crystal  space group  theory  formation energy from the elements [eV per atom]
Hg$_{3}$Ni$_{2}$Sb$_{3}$  Pn-3m  PBE  0.38